At the HSE06 level, ordered Hg₀.₅Cd₀.₅S [C2/c, monoclinic] shows a calculated band gap of 2.28 eV.
At the PBEsol, from the optical spectrum level, IrPd3Pt4P [Cmcm] (wavelength: 633, thickness: 10) shows a plasma energy of the free electrons of 2.79 eV.
According to r2SCAN, BaSrPdO₃ [Imm2, orthorhombic] has a formation energy of -2.22 eV per atom.
According to G0W0@r²SCAN, barium chlorite [Imm2, orthorhombic] has a least direct gap by G0W0 from r2SCAN of 5.12 eV and an excess of the least direct gap over the band gap by G0W0 from r2SCAN of 0.00 eV.